Simulation summary

We ran r2SCAN+rVV10 on a surface Hf atom (bonded to 6 O, and to Cl of the adsorbate; 1.6 Å below the adsorbate-free surface's top heavy atom; one of 2 alike) beside the adsorbed product of the step O-H* + Si(nPr)Cl3 → O-Si(nPr)Cl2* + HCl on OH-terminated m-HfO2(-111) (terminal OH: 2.3 nm⁻², bridging OH: 2.3 nm⁻²) (surface concentration Γ = 0.76 nm⁻²) (remark: the product may have lower forms) and found that its shortest bond length Hf-O is 2.00 Å, its longest bond length Hf-O is 2.30 Å and its bond length Hf-Cl (to the adsorbate) is 2.61 Å.